| crystal | symmetry | theory | net spin moment [μB/atom] |
|---|---|---|---|
| CaB2C16 | Cm | r²SCAN | 0.00 |